Calculated properties

## CH3NC(CH3)NCH2 adsorbed on the Cu(111) surface
optB88-vdW//rev-vdW-DF2 results
remark: the same calculation in rev-vdW-DF2 missed its lab check on binding energies
Gibbs adsorption energy within the harmonic approximation at 200 °C and 10 Pa: -0.13 eV
Gibbs adsorption energy within the harmonic approximation at 300 °C and 10 Pa: 0.16 eV
Gibbs adsorption energy within the harmonic approximation at 400 °C and 10 Pa: 0.45 eV

## baddeleyite (ZrO2), Ge_{Zr}–Ge_{Zr}, charge -2
r²SCAN results
remark: such values missed their lab check
defect-induced change in the 1s binding energy of one oxygen atom 4.4 Å from the center of the defect (initial-state model, relative to the perfect crystal): -0.74 eV
defect-induced change in the 1s binding energy of one oxygen atom 4.9 Å from the center of the defect (initial-state model, relative to the perfect crystal): -0.51 eV

## Ga2O3 in the amorphous phase, O atom (bonded to 4 Ga; 3.53 Å from the defect) at an O vacancy holding one H (charge +1; as H on metal; the missing O was bonded to 3 Ga; nearest metals Ga at 1.9 Å, Ga at 2.1 Å, Ga at 2.1 Å, Ga at 3.0 Å and Ga at 3.2 Å)
r²SCAN results
remark: such values missed their lab check; a learned potential made the glass; the sign means little, as η is near 1
¹⁷O quadrupolar coupling constant C_Q: 2.21 MHz
asymmetry parameter η of the electric field gradient tensor: 0.99

## titanium-doped Hf0.75Zr0.25O2 in the polar Pca2_1 phase, Ti on 6.25% of cation sites, stress-free, one quasi-random Hf23Zr7Ti2O64 cell, uniform polarization reversal with oxygen crossing the cation planes, through Pbcm
r²SCAN results
remark: the same calculation in r2SCAN+rVV10 missed its lab check; real films switch at far lower fields
Ec (intrinsic, max. path slope, forward): 16.4 MV/cm
intrinsic Ec from the steepest slope of the path (backward): 16.5 MV/cm

## Rh in place of one Al atom in the top plane of the Al-terminated γ-TiAl(110) surface, indices of the four-atom cell
BEEF-vdW on rescaled rev-vdW-DF2 geometries results
remark: the same calculation in rev-vdW-DF2 missed its lab check on pure metals
formation energy of substitutional Rh on the Al site (referenced to the elemental solids): -0.60 eV
solute segregation energy (zero at the corresponding site 5.5 Å deep, negative where this site is more stable): -0.05 eV

## Pd(111) with 3.8 Cl per nm² on its terrace, etch step *PdCl + *Cl → PdCl2(g) (the Pd is an adatom, and takes Cl from the terrace), 1.05 nm² cell
rev-vdW-DF2//r2SCAN+rVV10 results
remark: not checked against measurements; its electronic state is in doubt; the open-shell product is less sure; the saddle may be that of another motion
effective activation energy Ea,eff (largest uphill climb from any state to a later one, desorption included): 3.52 eV

## gaseous MoClBr3, name: tribromochloromolybdenum
binary-encounter-Bethe (BEB) theory on G0W0 levels//ωB97X-D3(BJ) results
remark: not checked against measurements
kiz (Maxwellian, Te = 2 eV): 6.5e-16 m³/s
kiz (Maxwellian, Te = 3 eV): 5.4e-15 m³/s
kiz (Maxwellian, Te = 5 eV): 3.4e-14 m³/s
kiz (Maxwellian, Te = 10 eV): 1.7e-13 m³/s

## one Cl atom on free-standing graphene with a single C vacancy whose 3 rim atoms are replaced by N
rev-vdW-DF2 on r2SCAN+rVV10 geometries results
remark: r2SCAN+rVV10 missed the one such barrier measured; bonds of the sheet break open; partly strain, at r2SCAN+rVV10's lattice constant
TS energy for crossing the sheet (free-atom reference): 3.86 eV
energy relative to ½ Cl2 at the transition state for passing through: 5.28 eV
relative energy of the penetration transition state, pristine-sheet adatom reference: 4.92 eV

## clean (-111) face of HfO2 in the monoclinic phase, Cl atom (bonded to Si, and to Hf of the surface; Cl-Si 2.15 Å, Cl-surface Hf 2.83 Å) of intact adsorbed Si2Cl6, coverage 0.76 per nm²
r2SCAN ΔSCF on r2SCAN+rVV10 geometries results
remark: its lab check passed, but had no case like this; at best metastable, as a reacted form is lower
EB(Cl 2p3/2) (adsorbate-free surface E_vac = 0, calibrated to one experimental line): 205.11 eV

## glassy HfF4, ligand transfer F* + HCOOH → HCOO* + HF, which hands HCOO to a top Hf atom (originally bonded to 6 F), 1.39 nm² cell
rev-vdW-DF2//r2SCAN+rVV10 results
remark: r2SCAN+rVV10 missed its lab check on barriers; a lower path may exist; one site of one small amorphous model
reaction barrier with respect to the adsorbed reactant: 1.79 eV
relative energy of the transition state, with the separated reactants as zero: 0.41 eV
transition-state energy relative to the adsorbed products: 0.83 eV

## adsorbate-free Mo(110), band of the up-and-down vibration of H bonded to three Mo (mixed with the in-plane vibration of H bonded to three Mo; one mode per cell) at the reacting site after the step SiHMe3 → SiMe3* + H*, 1.1 nm² cell
r2SCAN+rVV10 results
remark: the product may have lower forms
proportion of the band due to the named motion: 59 %

## Al4Sb3As in P-43m, H on Sb's site, an ordered alloy
HSE results
remark: a charge may not be stable; a further charge may be stable
lowest thermodynamically stable charge state: -2 e

## Zn at the Σ5 (310)[001] symmetric tilt grain boundary in fcc Ir, substituting for Ir, 4.28 solute atoms per nm²
PBEsol+SOC + Landauer transport results
remark: the same calculation in r2SCAN missed its lab check on pure metals' clean boundaries; the solute changed the boundary's structure; may not be converged
change in specific resistance relative to the clean grain boundary: -0.055 fΩ m²
area-specific resistance: 0.771 fΩ m²
electron reflection coefficient R (mean): 60.0 %
ballistic Landauer conductance per unit area: 0.7790 ×10¹⁵ S/m²

## bare Pt(111) substrate, ordered monolayer of the phosphonic acid C6H2F5O3P (R-PO(OH)2 → RPO3H* + ½ H2, R = pentafluorophenyl), 3 molecules per nm², 1 per cell
optB88-vdW on rev-vdW-DF2 geometries results
remark: this kind of calculation missed its lab check; such changes were mostly too negative; noisy by about 0.05 eV
work function change upon coating: -0.33 eV

## complex-formation step [Ru(CH2N5)(H2O)5]⁺ + CH2N5⁻ → [Ru(CH2N5)2(H2O)4] + H2O in aqueous medium, ligand, in any protonation state: 5-aminotetrazolate
r2SCAN-D4/SMD//B3LYP-D4 with no outer waters results
remark: the same calculation in ωB97M-V/SMD missed its lab check; the method's mean absolute error on like measurements is 10.1 log units
log K for binding at 25 °C: 13.9

## SiOₓ glass (x = 1.5, simulated as Si44O66), one Ar atom, at one cell's bottleneck, in a ring of 8 Si and 7 O atoms, centred 2.11 Å from the nearest atom of the undisturbed glass, closest contact Ar to O 2.58 Å
PBE0-D3(BJ) on r2SCAN+rVV10 geometries results
remark: not checked against measurements; the glass is a bond-switching model
gas permeation barrier, taken as the maximum insertion energy along the easiest path through the glass with respect to the free gas: 1.24 eV
bottleneck energy of the easiest diffusion path through the glass, relative to the most stable site: 1.45 eV

## bilayer of a-La2O3 on top of a-HfO2, O atom (bonded to 3 La at 2.29 to 2.57 Å; 2.2 Å from the defect's centre; 5.2 Å into the amorphous La2O3 from the interface) at an O vacancy (charge +2; 3.5 Å into the amorphous La2O3 from the interface) in a stack
HSE06 ΔSCF results
remark: atoms' shifts narrowly missed their lab check; one small model of the interface; includes a wider rearrangement of the stack
O 1s CLS vs. the same atom with the defect absent: 0.25 eV

## ZrN in Fm-3m, S migration by the interstitial mechanism, at rest S takes a site of N and pushes that atom out
RPBE on rescaled r2SCAN geometries results
remark: not checked against measurements; the lowest interstitial has a host atom off its site, which may take a high barrier to reach; in the undisturbed crystal it would dissolve less, bind to vacancies much more strongly and perhaps move faster; the small cell strains the interstitial, raising its energy; the small cell strains the saddle, raising its energy; a lower path may have been missed
migration barrier for 3D diffusion without ZPE correction: 3.05 eV
Em for 3D diffusion (incl. r2SCAN ZPE): 3.04 eV

## SiO2/Si(110) interface, Si dangling bond (backed by three Si, a centre of the Pb family) near the interface, 0.9 Å into the Si from interface 1, total charge 0, reaction: Si• + NH3 → Si-NH2 + H
r2SCAN + transition-state theory with a kT/h prefactor results
remark: one path at one site in one model; the bonds that change differ from those named; the released atom ends up bonded, not free; the products have a lower arrangement; not checked against measurements
decadic logarithm of the ZPVE-corrected rate constant of the reverse reaction in s⁻¹ at 125 °C: 10.9
decadic logarithm of the ZPVE-corrected rate constant of the reverse reaction in s⁻¹ at 400 °C: 12.0

## amorphous gallium zinc oxide with an atomic Ga:Zn ratio of 1:1, O atom (bonded to 2 Ga; to 2 Ga and 1 Zn without the defect; 1.58 Å from the defect) at interstitial H (charge -1; as a hydroxyl; nearest metals Zn at 2.2 Å, Ga at 2.5 Å, Zn at 2.5 Å, Zn at 2.7 Å and Ga at 3.0 Å)
LAK on r2SCAN geometries results
remark: such values missed their lab check; a learned potential made the glass; metals trap two of the electrons
¹⁷O quadrupolar coupling constant C_Q: -4.82 MHz

## α-cristobalite SiO2(101) slab with single (Q3) silanols at a coverage of 4.9 nm⁻², Mo atom (in a molecule with no bond to the surface; bonded to 4 N) of intact adsorbed Mo(NtBu)2(NMe2)2, coverage 0.61 per nm²
r2SCAN ΔSCF on r2SCAN+rVV10 geometries results
remark: its lab check passed, but had no case like this; its calibration, in a metal, may not carry over; less sure for a transition metal in a compound
EB(Mo 3d5/2) (adsorbate-free surface E_vac = 0, calibrated to one experimental line): 236.04 eV

## reaction Al(CH3CH(CH2)CH3)2(iPr-amd)* → Al(CH3CH(CH2)CH3)2* + iPr-amd* on Al/Cu-terminated η2-CuAl(001) (axes b < c < a), iPr-amd: N,N'-diisopropylacetamidinate
rev-vdW-DF2 results
remark: this method missed its lab check; no saddle, as the path falls straight to the products; the top lies below the separated reactants or products
energy barrier of the proposed pathway from the adsorbed reactant: -0.05 eV
maximum energy along the proposed reaction path, relative to the gas-phase reactant: -1.41 eV

## CH2CCHC(CH)O(ads) → CH2CCHCO(ads) + CH(ads) on mixed-terminated (Al/Ru) RuAl(110)
optB88-vdW//rev-vdW-DF2 results
remark: not checked against measurements
reaction energy with each species adsorbed separately: -0.20 eV

## Ca-substituted polar orthorhombic Hf0.5Zr0.5O2 with Ca on 6.25% of cation sites and 3.12% of the O sites vacant to compensate it, (111) film at -2% biaxial strain, one quasi-random Hf15Zr15Ca2O62 cell, uniform polarization reversal through the tetragonal structure
r2SCAN+rVV10 results
remark: not checked against measurements; the tetragonal structure is distorted; the reversed state isn't stable
energy barrier to the tetragonal phase: 19.1 meV per formula unit